When the 193Ir Mössbauer spectrum of Li2Tl2IrO6 (C2/m) is calculated with r2SCAN meta-GGA, the quadrupole splitting ΔE<sub>Q</sub> of Ir is 1.80 mm/s, the main component V<sub>zz</sub> of the EFG tensor at Ir is 11.2 ×10²¹ V/m² and the Ir-site field-gradient asymmetry parameter is 0.50.